Simulation summary

formula	symmetry	system	theory	remark	result	lab value
Hf1 Ir3 Sc2(110) surface	P4/mmm, no. 123	slab thickness = 6.6 Å	r2SCAN	doubtful	density of states N(E) averaged over approximately E_F ± 0.2 eV 0.622 states/eV per atom	-
Ge1 S1 Sc2	R-3m, no. 166	nitrogen substituting for sulfur, on 1 of 7 sublattice sites	LDA	-	density of states N(E) averaged over approximately E_F ± 0.4 eV 0.389 states/eV per atom	-
O1 Zn1(100) surface	Pnma, no. 62	slab thickness = 19.8 Å	LDA	-	electron affinity χ 5.26 eV	O1 Zn1 (P63mc): electron affinity 4.17 eV (conduction band minimum relative to vacuum)
As2 B3 In1 P2	Amm2, no. 38	-	LDA	-	density of states N(E) averaged over approximately E_F ± 0.4 eV 0.055 states/eV per atom	-
ordered Hg0.4Zn0.6Se0.2S0.4Te0.4	Cm, no. 8	-	PBEsol	-	E_mix (ref. Hg2Zn3Se3Te2 and Hg2Zn3S3Te2, both Cm) 1.550 meV/atom	-
In2Al2N3P	Pm	-	r2SCAN	-	density of states N(E) averaged over approximately E_F ± 0.4 eV 0.041 states/eV per atom	-
LiNbO3-type MgTiO3	R3c	-	HSE06+BSE	-	binding energy of the first direct exciton 0.913 eV; lowest bright exciton energy 4.510 eV; photon energy at which the absorption coefficient reaches 10 μm⁻¹ 4.423 eV; reflectance R at λ = 589 nm 15.46 %; refractive index at a wavelength of 589 nm 2.296	MgTiO3 (geikielite (hexagonal), R-3): refractive index 2.19 (mean index)
Co1 Fe1 Mn1 Pd8	Cm, no. 8	-	r2SCAN	doubtful: it includes the strain energy of another functional's geometry	E_mix (ref. Fe2CoPd8 and Mn2CoPd8, both C2/m) 1.419 meV/atom	-